Computed values

We ran LAK on r2SCAN geometries on an O atom (bonded to 3 In and 1 Zn; 3.39 Å from the defect) at interstitial H (charge -1; as H on metal; nearest metals Zn at 1.7 Å, In at 1.8 Å, Ga at 2.9 Å, Zn at 3.0 Å and In at 3.2 Å) in amorphous form of InGaZnO4 (remark: such values missed their lab check; a learned potential made the glass; usually not the lowest form at this charge; includes a lasting rearrangement of the glass; the sign means little, as η is near 1) and found that its nuclear quadrupole coupling constant C_Q of ¹⁷O is -1.66 MHz.